Calculated properties

Q: What does DD-PBE0 on HSE06 geometries give for the N-Zr pair (N_O–Zr_Hf) in monoclinic hafnium oxide (charge +2, spin 1/2, on the O site with 3 Hf at a mean 2.08 Å, about C1 symmetry, nucleus: Hf with 7 O at 2.03 to 2.26 Å, 3.1 Å from the atom with the most spin) (remark: the isotropic part lacks core polarization)?
A: The ¹⁷⁷Hf Fermi contact hyperfine interaction is 25.5 MHz and the ¹⁷⁷Hf anisotropic hyperfine parameter b (A∥ = a + 2b) is 2.69 MHz.